DFT results

lutetium copper oxide (Lu3CuO6) in #2 by r²SCAN+rVV10 → formation energy -3.1 eV per atom